DFT results

When the wet-etch step in which water, with the help of H<sub>3</sub>PO<sub>4</sub>(aq), cleaves the Si-O bond of Si(OH)<sub>3</sub>-OB(OH)<sub>2</sub> (model cluster for borosilicate glass) (3 further explicit waters, etchant at 1 mol/L, an alternative to the lowest path found, associative path) is calculated with ωB97M-V/C-PCM//B3LYP-D4 (remark: this method missed its lab check), the activation free energy at 25 °C (largest rise from the reactants or any earlier minimum) is 85.0 kJ mol⁻¹.
When interstitial Ir in alpha-Al2O3 in R-3c (net spin 1 μB at charge +2 and 0 μB at charge +1) is calculated with HISS (remark: such barriers missed their lab check, and real ones can be far lower), the classical electron-capture energy barrier from the crossing of the configuration-coordinate curves, initial charge +2 is 1.19 eV, the nonradiative electron capture barrier in the Marcus approximation, charge state +2 before capture is 0.52 eV and the activation barrier for capture of a hole at charge +1, Marcus model is 1.31 eV.
When a Zn atom (bonded to 5 O at 1.96 to 2.07 Å) in In-Zn-O in the amorphous phase (In:Zn at. ratio 2:1) (defect-free, quenched sample 2) is calculated with r²SCAN with semicore states (remark: such values missed their lab check; a learned potential made the glass), the C_Q(⁶⁷Zn) is 10.8 MHz.
We ran rev-vdW-DF2 on an antiparallel bilayer of PtSe2 on HfSe2 sliding from AbC AcB to AbC BaC stacking (sites lettered from the bottom, anions in capitals, strained to a common lattice) (remark: not checked against measurements) and found that its lattice constant is 3.723 Å, its change in the electrostatic potential step (top vacuum minus bottom vacuum) is -155.4 mV and its reversible 2D polarisation P<sub>⊥</sub> (half the absolute change in perpendicular dipole moment per unit area) is 0.688 pC/m.
We ran LAK on Al in place of N in a stack of (010) monoclinic HfO<sub>2</sub> between (001) TiN electrodes (2.4 Å from the electrode's outer plane at interface 1, at a site bonded to 5 Ti, 9.4×10¹³ per cm²) (remark: one site in one model; the defect moves or rebonds away from this site; unstable Bader basins) and found that its charge state of the Al atom by Bader charge partitioning is 2.53 e.
We ran binary-encounter-Bethe (BEB) theory on Hartree-Fock orbitals with an ωB97M-V threshold on gaseous In(C5Me5) (name: (pentamethylcyclopentadienyl)indium) (remark: not checked against measurements) and found that its total cross section for ionization by electron impact at 50 eV is 27.5 Å², its total cross section for ionization by electron impact at 70 eV is 28.8 Å², its total cross section for ionization by electron impact at 100 eV is 27.9 Å², its total cross section for ionization by electron impact at 200 eV is 22.0 Å², its total cross section for ionization by electron impact at 500 eV is 13.0 Å² and its total cross section for ionization by electron impact at 1000 eV is 7.89 Å².
When gaseous [La(NHtBu)3]2 is calculated with PBE0-D3(BJ), the min. d(La-N) (central atom–ligand) is 2.286 Å, the longest La–N distance from central atom to ligand is 2.555 Å, the IAO atomic charge at the La center is 1.08 e, the Q<sub>Bader</sub> of the central La is 2.04 e and the interatomic distance between the two central atoms is 3.859 Å.
When an interstitial oxygen atom (O<sub>i</sub>) in hexagonal boron nitride is calculated with r²SCAN+rVV10 with HSE06 band edges (remark: a lower state may be missing; the host's gap may be too narrow), the acceptor ionization energy (-/0) is 2.37 eV, the (-/0) level's depth below the conduction band minimum is 3.15 eV, the (2-/-) level relative to the valence band maximum is 2.83 eV and the (2-/-) level's depth below the conduction band minimum is 2.68 eV.
When an interstitial hydrogen atom (H<sub>i</sub>) in quartz (silica) in P3<sub>2</sub>21 (net spin 1 μB at charge 0 and 0 μB at charge -1) is calculated with HSE06 + one-dimensional multiphonon theory (remark: one charge is never the lowest (negative U); one vibration describes it poorly; near or past the s-wave limit, so it only shows fast capture; depends on where the coupling is taken; such values missed their lab check badly, and real capture can be far faster), the electron capture cross section by direct multiphonon emission at 300 K for the defect in charge state 0 is 7.8e-14 cm², the electron capture cross section by direct multiphonon emission at 150 K for the defect in charge state 0 is 9.6e-14 cm², the electron capture cross section by direct multiphonon emission at 450 K for the defect in charge state 0 is 7.4e-14 cm², the electron capture coefficient C<sub>n</sub> at 300 K by direct multiphonon capture, initial charge state 0 is 1.3e-06 cm³/s and the activation energy of the electron capture cross-section near 300 K, charge state 0 is -0.01 eV.
When the reaction Al-O + HF → Al-F + H-O of one molecule with one Al-O bond in amorphous Zr<sub>2</sub>Al<sub>2</sub>O<sub>7</sub> network (at one 1.74 Å bond picked for a low transition state, with the attacked Al bonded to 4 O, and the leaving O to 2 Al and 1 Zr at angles of 115° and 129° to the bond) is calculated with r²SCAN on r²SCAN+rVV10 geometries (remark: the same calculation in r2SCAN+rVV10 missed its lab check on reaction energies; a learned potential made the glass; other bonds change too; the search is unsure in glasses with a metal; the molecule splits at another bond first; the attacked bond doesn't fully break), the reaction energy relative to the gas-phase molecule and the pristine glass (negative = exothermic) is -0.75 eV.
When a Ga atom (with a share of the trapped electrons; neighbours O at 1.80 and 1.89 Å; nearest metal Ga at 2.46 Å; 3.21 Å from the defect) at interstitial H (charge -1; as a hydroxyl; nearest metals Zn at 2.4 Å, Ga at 2.5 Å, In at 2.5 Å, In at 2.8 Å and Ga at 3.2 Å) in low-density a-InGaZnO<sub>4</sub> model with ρ = 5.53 g·cm⁻³ is calculated with r²SCAN ΔSCF (remark: not checked against measurements; a learned potential made the glass; metals trap two of the electrons, and in HSE06 such forms are almost never as stable as charge +1; includes a lasting rearrangement of the glass; without the cell's charged background, about 0.2 eV higher per unit of positive charge), the Ga 2p binding energy relative to the average for gallium in the defect-free film is 0.04 eV.
When the reaction Zr(HCOO)* + F* + HCOOH(g) → Zr(HCOO)2* + HF(g) at a top Zr atom (originally bonded to 6 F) on (100) face of β-ZrF<sub>4</sub> (1.54 nm² cell) is calculated with HSE06-D3(BJ)//r²SCAN+rVV10 (remark: not checked against measurements), the reaction energy ΔE for taking up the ligand is -0.01 eV.
When a freestanding (112)-oriented tetragonal HfO<sub>2</sub> (P42/nmc) thin film with a thickness of 8 cation layers (indexed on a 3.6 × 3.6 × 5.2 Å cell, with 1 × (O replaced by 2 F) on each face per 36 Å² cell) is calculated with r²SCAN+rVV10 (remark: not checked against measurements; it may have no barrier to the lower form; only metastable), the d_1,2 (cation layers numbered from the surface, mean of both surfaces) is 1.618 Å, the d_2,3 (cation layers numbered from the surface, mean of both surfaces) is 1.921 Å, the d_3,4 (cation layers numbered from the surface, mean of both surfaces) is 1.777 Å and the d_4,5 (cation layers numbered from the surface, mean of both surfaces) is 1.861 Å.
When the gas-phase ion-pair formation e⁻ + LaCl2(OiPr) → LaCl2⁺ + OiPr⁻ + e⁻ is calculated with B2GP-PLYP-D3(BJ)//ωB97X-D3(BJ) (remark: not checked against measurements), the 0 K thermochemical threshold energy is 9.23 eV.
When the coincidence interface of B20 CoSi(001) with bcc Ta(110) (matched at 6:15 surface cells, rotated by 1°, Ta strained by 2.7% and -3.2%) is calculated with r2SCAN (remark: not checked against measurements; an idealized interface; the interface was relaxed in a higher electronic state; its electronic or magnetic state is unsure), the cleavage work within the CoSi film or substrate, leaving its interfacial layer attached is 3.12 J m⁻².
We ran HSE06 on interstitial oxygen complexed with an interstitial hydrogen atom (O<sub>i</sub>–H<sub>i</sub>) in HZO (HfZrO<sub>4</sub>) in Pc (polar orthorhombic phase, Hf and Zr in alternate (001) planes, charge 0, spin 1/2, about C1 symmetry, nucleus: O with 1 O at 2.05 Å, 2 Zr at 2.10 to 2.16 Å and 1 Hf at 2.20 Å, 2.05 Å from the atom with the most spin) (remark: this charge is never the stable one) and found that its N<sub>p</sub>↑ − N<sub>p</sub>↓ in the atom's PAW sphere is 0.352 electrons.
We ran r2SCAN on migration of the oxygen interstitial in beta-silicon nitride in P6<sub>3</sub>/m (path: the lowest for long-range travel along one line, charge 0) (remark: not checked against measurements) and found that its lowest eigenvalue of the saddle-point elastic dipole tensor relative to the orientation-averaged ground state (positive for lattice expansion) is -3.6 eV, its second-largest eigenvalue of the migration dipole tensor P<sub>sad</sub> − ⟨P<sub>gs</sub>⟩, ground state averaged over its orientations, positive sign for dilation is 4.5 eV and its highest principal value of the activation elastic dipole tensor (saddle point minus orientation-averaged ground state, positive for expansion) is 8.7 eV.
We ran B2GP-PLYP-D3(BJ)//ωB97X-D3(BJ) on the gas-phase dissociative electron attachment e⁻ + SnMe3I → SnMe2I + CH3⁻ (remark: not checked against measurements) and found that its 0 K thermochemical threshold energy is 2.87 eV.
When a Cl atom (bonded to Hf, and to Si of the surface) of intact adsorbed HfCl4 on bare, unpassivated NiSi(010) (space group No. 62, Pnma setting, b shortest) (coverage 0.89 per nm²) is calculated with r²SCAN ΔSCF on r²SCAN+rVV10 geometries (remark: not checked against measurements; the thin slab distorts; the surface is metastable, as it has a lower form), the Cl 2p3/2 binding energy shift relative to Cl bonded to Hf in gas-phase HfCl<sub>4</sub> (work function of the adsorbate-free surface added) is -1.94 eV, the initial-state term of ΔE<sub>B</sub>(Cl 2p3/2) relative to Cl attached to Hf in HfCl<sub>4</sub> gas, after adding the work function Φ of the adsorbate-free surface is 0.52 eV and the final-state relaxation contribution to the Cl 2p3/2 chemical shift from chlorine bonded to hafnium in the free HfCl<sub>4</sub> molecule, vacuum-referenced by adding the adsorbate-free surface's work function is -2.46 eV.
We ran RPBE ΔSCF on r²SCAN+rVV10 geometries on a C atom (bonded to 2 H, N and C; one of 3 alike) of intact adsorbed NEt3 on clean Mo(110) surface (coverage 0.89 per nm²) (remark: not checked against measurements) and found that its core-level C 1s binding-energy shift (relative to C bonded to 2 H, N and C in gaseous NEt3, after adding the adsorbate-free surface's work function) is -0.76 eV.
We ran r2SCAN on an O atom (bonded to 2 Ga and 1 Zn; 3.10 Å from the defect) at an O vacancy (charge +2; the missing O was bonded to 1 Ga and 2 Zn; nearest metals Ga at 2.3 Å, Zn at 2.9 Å, Ga at 2.9 Å, Zn at 2.9 Å and Ga at 3.3 Å) in Ga-Zn-O in the amorphous phase (Ga:Zn at. ratio 5:1) (remark: not checked against measurements; a learned potential made the glass; without the cell's charged background, about 0.2 eV higher per unit of positive charge; with the core hole its sign may differ) and found that its O 1s binding energy shift without final-state effects, relative to the O average in the defect-free film is 0.28 eV and its initial-state ΔBE(O 1s) vs. the same atom without the defect is 0.29 eV.
When the first-order saddle point on the gas-phase potential energy surface for WF<sub>6</sub> + SiH(NH<sub>2</sub>)<sub>3</sub> → WHF<sub>5</sub> + SiF(NH<sub>2</sub>)<sub>3</sub> (singlet path; second reactant: a molecular model of a hydride on nitride; surface modeled: silicon nitride) is calculated with ωB97X-D3(BJ), the interatomic distance R(Si-F) of the incipient bond is 2.10 Å and the Si–F Mayer bond order (forming bond) is 0.30.
We ran r²SCAN+rVV10 on AlCl₃ on the clean rutile SnO₂(110) surface (coverage 0.78 per nm², intact) (remark: partly dissociated, with a bond stretched by over 18%) and found that its shortest bond from adsorbate Cl to surface Sn is 2.47 Å, its shortest bond from adsorbate Al to surface O is 1.90 Å and its largest adsorption-induced change in Al-Cl bond length is 0.399 Å.
We ran harmonic transition-state theory on optB88-vdW//rev-vdW-DF2 on the reaction ScCp2* → Sc(cyclo[CCHCHCHCH])(Cp)* + H* on Al/Sc-terminated Al3Sc(111) (remark: the same calculation in rev-vdW-DF2 missed its lab check on barriers) and found that its log10 k<sub>f</sub>(200 °C) in s⁻¹ is 5.3, its log10 k<sub>f</sub>(300 °C) in s⁻¹ is 6.6, its log10 k<sub>f</sub>(400 °C) in s⁻¹ is 7.6 and its log10 of the backward rate constant in site⁻¹ s⁻¹ at 300 °C and unit coverages is 2.1.